Calculated properties

Task: estimate the r²SCAN+rVV10 result for β-Si$_{3}$N$_{4}$(0001) with 6.0 OH and 6.0 NH per nm², after Cl-for-OH exchange at 4.0 per nm² (surface area of 1.50 nm² per cell) (remark: from a provisional projection; the starting surface has a lower form).
Answer: mean ICOHP for Cl-Si pairs where the added Cl binds to 1 Si -7.45 eV and average Cl–Si ICOBI of added Cl atoms coordinated to 1 Si 0.84

Task: estimate the r²SCAN+rVV10 result for Si$_{0.5}$Ge$_{0.5}$(100)-(2×1) with one H per dimer atom, after Cl substitution of 0.8 H per nm² (surface area of 1.23 nm² per cell) (remark: from a provisional projection; one random arrangement of the alloy).
Answer: mean ICOHP for Cl-Si pairs where the added Cl binds to 1 Si -6.98 eV and average Cl–Si ICOBI of added Cl atoms coordinated to 1 Si 0.88

Q: What does r²SCAN+rVV10 give for Si(100) 2×1 with both atoms of every dimer bearing one H, and Cl in place of 6.8 H per nm² (surface area of 1.18 nm² per cell) (remark: from a provisional projection)?
A: The mean ICOHP for Cl-Si pairs where the added Cl binds to 1 Si is -7.25 eV and the average Cl–Si ICOBI of added Cl atoms coordinated to 1 Si is 0.91.

Task: estimate the r²SCAN+rVV10 result for α-cristobalite SiO$_{2}$(101) with 4.9 single silanols per nm², after replacing 4.9 OH per nm² by Cl (surface area of 1.63 nm² per cell) (remark: from a provisional projection).
Answer: mean ICOHP for Cl-Si pairs where the added Cl binds to 1 Si -8.34 eV and average Cl–Si ICOBI of added Cl atoms coordinated to 1 Si 0.92